DFT (r2SCAN) predicts that CoNiZn2 (Cmmm) has a states at the Fermi level per eV per atom of its element (Co 3d) of 0.40, a states at the Fermi level per eV per atom of its element (Ni 3d) of 0.44 and a states at the Fermi level per eV per atom of its element (Zn 3d) of 0.009.